Calculations on orthorhombic Hf3NbCN3 in Pmmm, #47 with MACE-MPA-0 (machine-learned potential) yield a Hill shear modulus of 152.7 GPa, a Young's modulus E in the Hill approximation of 390.4 GPa, a ν_H of 0.279, a longitudinal wave velocity of the polycrystalline aggregate of 6.394 km s⁻¹, a polycrystalline transverse sound velocity of 3.541 km s⁻¹ and a θ_D from elastic constants of 518.3 K.
With DFT-r2SCAN, we obtain for Si7Ge in I-42m a Hill shear modulus of 67.96 GPa, a Young's modulus E in the Hill approximation of 164.4 GPa, an elastic stiffness c11 of 164.0 GPa, an elastic stiffness c12 of 59.75 GPa and an elastic stiffness c13 of 59.66 GPa.
Calculations on triclinic Cs2RbBi3Te2SSe3 in P1, #1 with DFT-PBEsol yield a Hill shear modulus of 16.56 GPa, a Young's modulus E in the Hill approximation of 42.21 GPa, a highest Γ-point phonon frequency of the simulation cell of 192.9 cm⁻¹, a mixing enthalpy with respect to Cm Cs3Bi3Te2SSe3 and Cm Rb3Bi3Te2SSe3 of 1.679 meV atom⁻¹, a ν_H of 0.274 and a longitudinal wave velocity of the polycrystalline aggregate of 2.956 km s⁻¹.
With PET-OMat-S+D3(BJ) (machine-learned potential), we obtain for orthorhombic ordered BaSe0.8Te0.2 in Immm, #71 a Hill shear modulus of 20.70 GPa, a Young's modulus E in the Hill approximation of 52.21 GPa, a ν_H of 0.261, a longitudinal wave velocity of the polycrystalline aggregate of 3.573 km s⁻¹, a polycrystalline transverse sound velocity of 2.031 km s⁻¹ and a θ_D from elastic constants of 201.0 K.
With PET-OMat-S (machine-learned potential), we obtain for tetragonal ordered Hf0.5Zr0.5In0.5Al0.5 in P4mm, #99 a Hill shear modulus of 52.62 GPa, a Young's modulus E in the Hill approximation of 133.6 GPa, an elastic stiffness c11 of 173.0 GPa, an elastic stiffness c12 of 61.19 GPa, an elastic stiffness c13 of 60.67 GPa and an elastic stiffness c33 of 158.8 GPa.
Calculations on tetragonal Ra2SrHf2O7 in I4/mmm, #139 with PET-MAD-S 1.6 (machine-learned potential) yield a Hill shear modulus of 65.64 GPa, a Young's modulus E in the Hill approximation of 166.6 GPa, an elastic stiffness c11 of 264.2 GPa, an elastic stiffness c12 of 63.74 GPa, an elastic stiffness c13 of 61.09 GPa and an elastic stiffness c33 of 193.2 GPa.
With MACE-MPA-0+D3(BJ) (machine-learned potential), we obtain for orthorhombic LiSiNO in Pmmn, #59 a Hill shear modulus of 155.9 GPa, a Young's modulus E in the Hill approximation of 361.1 GPa, a ν_H of 0.158, a longitudinal wave velocity of the polycrystalline aggregate of 10.44 km s⁻¹, a polycrystalline transverse sound velocity of 6.654 km s⁻¹ and a θ_D from elastic constants of 1104 K.
With SevenNet-l3i5 (machine-learned potential), we obtain for Ca4Al3GaO10 in C2/m a Hill shear modulus of 61.74 GPa, a Young's modulus E in the Hill approximation of 158.6 GPa, a highest Γ-point phonon frequency of the simulation cell of 778.1 cm⁻¹, a mixing enthalpy with respect to Fmmm Ca2Al2O5 and Fmmm Ca2Ga2O5 of 6.683 meV atom⁻¹, a ν_H of 0.284 and a longitudinal wave velocity of the polycrystalline aggregate of 7.537 km s⁻¹.
With PET-OMAD-S (machine-learned potential), we obtain for triclinic TaP2 in P-1, #2 a Hill shear modulus of 101.2 GPa, a Young's modulus E in the Hill approximation of 251.0 GPa, a highest Γ-point phonon frequency of the simulation cell of 420.8 cm⁻¹, a ν_H of 0.240, a longitudinal wave velocity of the polycrystalline aggregate of 5.854 km s⁻¹ and a polycrystalline transverse sound velocity of 3.423 km s⁻¹.
With MACE-MPA-0+D3(BJ) (machine-learned potential), we obtain for monoclinic ordered Na0.75Li1.25S in Pm, #6 a Hill shear modulus of 14.03 GPa, a Young's modulus E in the Hill approximation of 37.17 GPa, a highest Γ-point phonon frequency of the simulation cell of 470.2 cm⁻¹, a ν_H of 0.325, a longitudinal wave velocity of the polycrystalline aggregate of 5.341 km s⁻¹ and a polycrystalline transverse sound velocity of 2.721 km s⁻¹.
Calculations on Sc3RhAl3Sn2 in P-62m with PET-OMat-S (machine-learned potential) yield a Hill shear modulus of 49.63 GPa, a Young's modulus E in the Hill approximation of 124.5 GPa, an elastic stiffness c11 of 136.7 GPa, an elastic stiffness c12 of 56.82 GPa, an elastic stiffness c13 of 57.94 GPa and an elastic stiffness c33 of 142.9 GPa.
With MACE-MPA-0 (machine-learned potential), we obtain for Ta2W7 in P-3m1 a Hill shear modulus of 134.1 GPa, a Young's modulus E in the Hill approximation of 357.1 GPa, an elastic stiffness c11 of 523.0 GPa, an elastic stiffness c12 of 258.5 GPa, an elastic stiffness c13 of 275.1 GPa and an elastic stiffness c33 of 513.5 GPa.
Calculations on MgV2Se4 in C2/m with SevenNet-l3i5 (machine-learned potential) yield a Hill shear modulus of 31.06 GPa, a Young's modulus E in the Hill approximation of 78.08 GPa, a ν_H of 0.257, a longitudinal wave velocity of the polycrystalline aggregate of 4.193 km s⁻¹, a polycrystalline transverse sound velocity of 2.398 km s⁻¹ and a θ_D from elastic constants of 295.2 K.
Calculations on orthorhombic MoNiGa in Imma, #74 with PET-OMat-S (machine-learned potential) yield a Hill shear modulus of 103.3 GPa, a Young's modulus E in the Hill approximation of 264.5 GPa, a ν_H of 0.280, a longitudinal wave velocity of the polycrystalline aggregate of 6.008 km s⁻¹, a polycrystalline transverse sound velocity of 3.322 km s⁻¹ and a θ_D from elastic constants of 465.5 K.
With PET-MAD-S 1.6 (machine-learned potential), we obtain for rhombohedral NaGaIn2F6 in R-3m, #166 a Hill shear modulus of 18.25 GPa, a Young's modulus E in the Hill approximation of 49.11 GPa, a ν_H of 0.345, a longitudinal wave velocity of the polycrystalline aggregate of 3.983 km s⁻¹, a polycrystalline transverse sound velocity of 1.935 km s⁻¹ and a θ_D from elastic constants of 263.3 K.
Calculations on hexagonal Hf4AuC2As in P-6m2, #187 with PET-OMat-S (machine-learned potential) yield a Hill shear modulus of 78.01 GPa, a Young's modulus E in the Hill approximation of 201.8 GPa, an elastic stiffness c11 of 255.0 GPa, an elastic stiffness c12 of 98.17 GPa, an elastic stiffness c13 of 121.8 GPa and an elastic stiffness c33 of 279.0 GPa.
Calculations on orthorhombic Ca2ZnAs2 in Cmc21, #36 with SevenNet-0 (machine-learned potential) yield a Hill shear modulus of 18.73 GPa, a Young's modulus E in the Hill approximation of 49.16 GPa, a highest Γ-point phonon frequency of the simulation cell of 199.0 cm⁻¹, a ν_H of 0.312, a longitudinal wave velocity of the polycrystalline aggregate of 4.113 km s⁻¹ and a polycrystalline transverse sound velocity of 2.149 km s⁻¹.
With PET-MAD-S 1.6 (machine-learned potential), we obtain for orthorhombic Ga2InNSb2 in Imm2, #44 a Hill shear modulus of 33.33 GPa, a Young's modulus E in the Hill approximation of 85.16 GPa, a ν_H of 0.277, a longitudinal wave velocity of the polycrystalline aggregate of 4.234 km s⁻¹, a polycrystalline transverse sound velocity of 2.350 km s⁻¹ and a θ_D from elastic constants of 272.2 K.
Calculations on monoclinic Ta2Cu in P21/m, #11 with PET-MAD-S 1.6 (machine-learned potential) yield a Hill shear modulus of 57.51 GPa, a Young's modulus E in the Hill approximation of 154.6 GPa, a ν_H of 0.344, a longitudinal wave velocity of the polycrystalline aggregate of 4.043 km s⁻¹, a polycrystalline transverse sound velocity of 1.972 km s⁻¹ and a θ_D from elastic constants of 262.2 K.
Calculations on tetragonal KMgAgTe2 in I-4m2, #119 with PET-OMAD-S+D3(BJ) (machine-learned potential) yield a Hill shear modulus of 12.23 GPa, a Young's modulus E in the Hill approximation of 32.41 GPa, an elastic stiffness c11 of 61.79 GPa, an elastic stiffness c12 of 13.65 GPa, an elastic stiffness c13 of 17.55 GPa and an elastic stiffness c33 of 57.36 GPa.
With PET-OMat-S+D3(BJ) (machine-learned potential), we obtain for SnBiTe3 in R-3 a Hill shear modulus of 14.91 GPa, a Young's modulus E in the Hill approximation of 36.96 GPa, an elastic stiffness c11 of 61.35 GPa, an elastic stiffness c12 of 16.70 GPa, an elastic stiffness c13 of 11.12 GPa and an elastic stiffness c33 of 28.56 GPa.
With DFT-PBEsol, we obtain for InGaBAs3 in Cm a Hill shear modulus of 46.64 GPa, a Young's modulus E in the Hill approximation of 116.5 GPa, a ν_H of 0.249, an empirically estimated Vickers hardness of 7.043 GPa and a longitudinal wave velocity of the polycrystalline aggregate of 4.991 km s⁻¹.
With MACE-MPA-0 (machine-learned potential), we obtain for monoclinic Ba2Cu2HfSe3S2 in C2/m, #12 a Hill shear modulus of 21.83 GPa, a Young's modulus E in the Hill approximation of 56.63 GPa, a highest Γ-point phonon frequency of the simulation cell of 263.1 cm⁻¹, a mixing enthalpy with respect to C2/m Ba2Cu2HfS5 and C2/m Ba2Cu2HfSe5 of 4.236 meV atom⁻¹, a ν_H of 0.297 and a longitudinal wave velocity of the polycrystalline aggregate of 3.572 km s⁻¹.
Calculations on orthorhombic ordered In0.75Ga0.25As0.5Sb0.5 in Pmm2, #25 with DFT-PBEsol yield a Hill shear modulus of 24.86 GPa, a Young's modulus E in the Hill approximation of 64.04 GPa, a ν_H of 0.288, an empirically estimated Vickers hardness of 3.754 GPa, a longitudinal wave velocity of the polycrystalline aggregate of 3.853 km s⁻¹ and a polycrystalline transverse sound velocity of 2.103 km s⁻¹.
With PET-MAD-S 1.6 (machine-learned potential), we obtain for tetragonal TaNbAg in P4/nmm, #129 a Hill shear modulus of 36.02 GPa, a Young's modulus E in the Hill approximation of 99.15 GPa, an elastic stiffness c11 of 163.1 GPa, an elastic stiffness c12 of 131.4 GPa, an elastic stiffness c13 of 113.2 GPa and an elastic stiffness c33 of 162.3 GPa.
With PET-OMAD-S (machine-learned potential), we obtain for rhombohedral CGe2Si2 in R3m, #160 a Hill shear modulus of 50.88 GPa, a Young's modulus E in the Hill approximation of 130.3 GPa, an elastic stiffness c11 of 156.8 GPa, an elastic stiffness c12 of 51.83 GPa, an elastic stiffness c13 of 65.55 GPa and an elastic stiffness c33 of 230.9 GPa.
With PET-OMAD-S (machine-learned potential), we obtain for orthorhombic TaNb2W2Mo in Cmmm, #65 a Hill shear modulus of 64.12 GPa, a Young's modulus E in the Hill approximation of 175.1 GPa, a ν_H of 0.365, a longitudinal wave velocity of the polycrystalline aggregate of 4.651 km s⁻¹, a polycrystalline transverse sound velocity of 2.142 km s⁻¹ and a θ_D from elastic constants of 282.6 K.
With PET-OMat-S (machine-learned potential), we obtain for tetragonal ordered Si0.5Ge0.1Sn0.4 in I-4m2, #119 a Hill shear modulus of 37.11 GPa, a Young's modulus E in the Hill approximation of 90.89 GPa, an elastic stiffness c11 of 110.0 GPa, an elastic stiffness c12 of 18.42 GPa, an elastic stiffness c13 of 37.15 GPa and an elastic stiffness c33 of 89.89 GPa.
Calculations on tetragonal ScTiAu2 in P4/mmm, #123 with PET-OMat-S (machine-learned potential) yield a Hill shear modulus of 26.99 GPa, a Young's modulus E in the Hill approximation of 75.21 GPa, an elastic stiffness c11 of 130.8 GPa, an elastic stiffness c12 of 109.7 GPa, an elastic stiffness c13 of 110.2 GPa and an elastic stiffness c33 of 139.2 GPa.
Calculations on cubic ordered SrSe0.25S0.75 in Pm-3m, #221 with PET-OMat-S (machine-learned potential) yield a Hill shear modulus of 30.65 GPa, a Young's modulus E in the Hill approximation of 74.69 GPa, a highest Γ-point phonon frequency of the simulation cell of 191.5 cm⁻¹, a mixing enthalpy with respect to Fm-3m SrS and Fm-3m SrSe of 11.03 meV atom⁻¹, a ν_H of 0.219 and a longitudinal wave velocity of the polycrystalline aggregate of 4.736 km s⁻¹.
With PET-OMat-S (machine-learned potential), we obtain for Zr4SiSn in I422 a Hill shear modulus of 79.81 GPa, a Young's modulus E in the Hill approximation of 194.9 GPa, an elastic stiffness c11 of 206.2 GPa, an elastic stiffness c12 of 72.55 GPa, an elastic stiffness c13 of 68.60 GPa and an elastic stiffness c33 of 216.6 GPa.
Calculations on tetragonal TaMoIr2 in I-4m2, #119 with MACE-MPA-0 (machine-learned potential) yield a Hill shear modulus of 103.8 GPa, a Young's modulus E in the Hill approximation of 277.0 GPa, an elastic stiffness c11 of 372.8 GPa, an elastic stiffness c12 of 248.5 GPa, an elastic stiffness c13 of 217.8 GPa and an elastic stiffness c33 of 396.0 GPa.